DFT results

Crystal; Symmetry; System; Method; Remark; Result
double perovskite Ba2YSbO6; -; -; mBJ; -; computed smallest direct gap 5.343 eV
ordered Hf0.75Zr0.25O2; P-4m2; biaxial ε∥ = -3%, (001) plane; r²SCAN; -; computed smallest direct gap 5.159 eV
Cd4STe3; R3m; -; B3LYP; -; computed smallest direct gap 1.411 eV
Pb2Mg6Se4Te3S; Fmm2; -; HSE06; -; computed smallest direct gap 2.064 eV
Zn2In3AlO8; R-3m; -; HSEsol; -; computed smallest direct gap 3.199 eV
ordered Mg0.5Cd0.5Se; C2/m; -; LAK; -; computed smallest direct gap 1.272 eV
CP2OSe2; P212121; -; Hartree-Fock; -; computed smallest direct gap 6.882 eV
Ca2Se3; P-1; lattice fixed to that of Ba2Se3; r2SCANh; -; computed smallest direct gap 1.950 eV
K2PbCd2Te4; C2/m; uniaxial ε_[100] = +2%, ε⊥ = 0; HSE06; -; "computed smallest direct gap 1.873 eV; energy relative to the unstrained cell 1.511 meV/atom; uniaxial stress, positive in tension 0.748 GPa"
ordered RbCdP0.5As0.5; P3m1; -; HSE06; -; computed smallest direct gap 0.330 eV
Na3SiH7; P4/mbm; -; HSE06@PBE; -; computed smallest direct gap 3.331 eV
MgPb4S5; R-3m; uniaxial strain ∥ [11-20]: -0.5%; PBEsol; doubtful: the gap is so narrow that the bands may be crossed or inverted; computed smallest direct gap 0.417 eV